Calculated properties

DFT (r2SCAN) run on magnesium (10-10) surface (P63/mmc, No. 194), 16.5 Å thick slab, relaxed (1×1) surface cell, cleaved between planes 1.83 Å apart, topmost Mg atom finished: outward relaxation relative to the bulk-terminated position = -0.06 Å, in-plane displacement from the bulk position = 0.00 Å, d_min(Mg-Mg) = 3.117 Å
DFT-PBEsol run on titanium (P63/mmc, No. 194), non-close-packed step running along [1-100] on the (0001) surface, stepped (11-29) face without reconstruction, monolayer steps, 6.5 Å terrace width, two alternating steps averaged, mean of the 10-coordinate Ti atoms counting bonds up to 3.41 Å finished: displacement u_⊥ from the bulk lattice site (normal to the vicinal plane, positive outwards) = -0.11 Å, average bond length change relative to bulk = -1.0 %, ε_d − E_F (occupied states only) = -1.14 eV
DFT-PBEsol run on nickel (Fm-3m, No. 225), step running along the [011] direction on the (100) facet, Ni atom coordinated by 10 atoms within 2.94 Å, non-reconstructed (11 -1 1) vicinal with single-height steps separating terraces of width 13.5 Å finished: displacement u_⊥ from the bulk lattice site (normal to the vicinal plane, positive outwards) = 0.07 Å, average bond length change relative to bulk = -0.1 %, ε_d − E_F (occupied states only) = -1.89 eV, site-resolved magnetic moment = 0.67 μB
DFT (r2SCAN) run on silica (001) surface (P42/mnm, No. 136), rutile-type structure, 16.0 Å slab, relaxed in the 1×1 cell, cut between atomic planes 1.33 Å apart, with Si and O outermost on both sides, for the O atom 1.49 Å below the outermost atom (remark: may depend on the slab's thickness) finished: outward relaxation relative to the bulk-terminated position = -0.03 Å, in-plane displacement from the bulk position = 0.06 Å, q_Bader = -1.66 e, closest O-Si contact = 1.66 Å
DFT-PBEsol run on aluminum (Fm-3m, No. 225), kink in the [011]-oriented step on the (100) surface, non-reconstructed (29 -5 3) vicinal model, 11.4 Å between kinks, 10.3 Å terraces, Al site with CN = 11 for r_cut = 3.41 Å finished: displacement u_⊥ from the bulk lattice site (normal to the vicinal plane, positive outwards) = 0.03 Å, average bond length change relative to bulk = 0.1 %
DFT (r2SCAN) run on ZrSi2 (Cmcm), (001) surface, C49 structure, axes c < a < b, 18.3 Å slab, relaxed in the 1×1 cell, cut between atomic planes 1.83 Å apart, with Zr and Si outermost on both sides, for the Zr atom 1.89 Å below the outermost atom finished: outward relaxation relative to the bulk-terminated position = 0.07 Å, in-plane displacement from the bulk position = 0.07 Å, q_Bader = 1.46 e, closest Zr-Si contact = 2.736 Å
DFT (r2SCAN) run on barium stannate (100) surface (Pm-3m, No. 221), cubic perovskite structure, 16.5 Å slab, relaxed in the 1×1 cell, cut between atomic planes 2.07 Å apart, with Ba and O outermost on one side and Sn and O on the other, on the side cut with Ba and O outermost, for the O atom 2.06 Å below the outermost atom (remark: may depend on the slab's thickness) finished: outward relaxation relative to the bulk-terminated position = -0.01 Å, in-plane displacement from the bulk position = 0.00 Å, q_Bader = -1.39 e, closest O-Sn contact = 2.067 Å
DFT-PBEsol run on platinum (Fm-3m, No. 225), A-step kink (close-packed edge, square microfacet) on (111) terraces, averaged over platinum atoms having 10 neighbors within a 3.32 Å radius, from high-index (9 7 13) without reconstruction, 6.9 Å between kinks, terraces of width 9.3 Å finished: displacement u_⊥ from the bulk lattice site (normal to the vicinal plane, positive outwards) = 0.18 Å, average bond length change relative to bulk = 0.7 %, ε_d − E_F (occupied states only) = -2.85 eV
DFT-PBEsol run on RuAl (Pm-3m), kink in the step along [1-11] on the (110) surface, unreconstructed, from the vicinal (10 7 -2) surface with kinks 12.0 Å apart and terraces 8.9 Å wide, the sort of kink that has 0.5 more Al atoms than the crystal and its terraces would have, for the Ru atom with 13 neighbours within 3.09 Å finished: displacement u_⊥ from the bulk lattice site (normal to the vicinal plane, positive outwards) = 0.02 Å, average bond length change relative to bulk = -0.1 %, ε_d − E_F (occupied states only) = -2.26 eV
DFT (r2SCAN) run on lead telluride (111) surface (Fm-3m, No. 225), 18.9 Å slab cleaved between layers 1.89 Å apart to expose Te and Pb on opposite faces, positions optimized in the 1×1 cell, lead lying 1.50 Å below the highest atom of the tellurium face (remark: may depend on the slab's thickness) finished: outward relaxation relative to the bulk-terminated position = 0.64 Å, in-plane displacement from the bulk position = 0.00 Å, q_Bader = 0.68 e, closest Pb-Te contact = 3.06 Å
DFT-PBEsol run on cobalt (P63/mmc, No. 194), step running along the [-12-10] direction on the (10-10) facet, 6-fold coordinated Co atom (cutoff 2.92 Å) on the unreconstructed (30-31) vicinal surface, monolayer-high steps, 11.9 Å wide terraces with closely spaced top two planes, edge termination second lowest in PBEsol energy, with 6-fold coordinated Co as its least coordinated atom finished: displacement u_⊥ from the bulk lattice site (normal to the vicinal plane, positive outwards) = -0.20 Å, average bond length change relative to bulk = -3.2 %, ε_d − E_F (occupied states only) = -1.98 eV, site-resolved magnetic moment = 1.84 μB
DFT (r2SCAN) run on gallium arsenide (111) surface (F-43m, No. 216), topmost Ga atom on the Ga-terminated side of a relaxed 19.6 Å thick (1×1) slab, other side As-terminated, cleaved between planes 2.46 Å apart (remark: may depend on the slab's thickness) finished: outward relaxation relative to the bulk-terminated position = 0.00 Å, in-plane displacement from the bulk position = 0.00 Å, q_Bader = 0.54 e, closest Ga-As contact = 2.436 Å, site-resolved magnetic moment = 0.14 μB
DFT-PBEsol run on copper (Fm-3m, No. 225), kink in the [1-10]-oriented step on the (110) surface, averaged over copper atoms having 11 neighbors within a 3.03 Å radius, from high-index (10 11 -2) without reconstruction, 10.1 Å between kinks, terraces of width 9.4 Å finished: displacement u_⊥ from the bulk lattice site (normal to the vicinal plane, positive outwards) = 0.04 Å, average bond length change relative to bulk = -0.4 %, ε_d − E_F (occupied states only) = -2.82 eV
DFT (r2SCAN) run on zirconium carbide (210) surface (Fm-3m, No. 225), 15.8 Å slab model cleaved across an interlayer gap of 1.05 Å, relaxed with (1×1) periodicity, each face ending in Zr and C, Zr atom 0.01 Å deeper than the atom nearest the vacuum finished: outward relaxation relative to the bulk-terminated position = -0.12 Å, in-plane displacement from the bulk position = 0.14 Å, q_Bader = 1.84 e, closest Zr-C contact = 2.108 Å
DFT (r2SCAN) run on zirconia (100) surface (P42/nmc, No. 137), tetragonal structure, 18.0 Å slab, relaxed in the 1×1 cell, cut between atomic planes 1.80 Å apart, with Zr and O outermost on both sides, for the Zr atom 0.36 Å below the outermost atom (remark: may depend on the slab's thickness) finished: outward relaxation relative to the bulk-terminated position = -0.19 Å, in-plane displacement from the bulk position = 0.75 Å, q_Bader = 2.62 e, closest Zr-O contact = 2.021 Å
DFT (r2SCAN) run on Cu3Pt (100) surface (Pm-3m, No. 221), L12 structure, 18.4 Å slab, relaxed in the 1×1 cell, cut between atomic planes 1.84 Å apart, with Cu and Pt outermost on one side and Cu on the other, on the side cut with Cu and Pt outermost, for the outermost Pt atom finished: outward relaxation relative to the bulk-terminated position = -0.01 Å, in-plane displacement from the bulk position = 0.00 Å, q_Bader = -0.56 e, closest Pt-Cu contact = 2.581 Å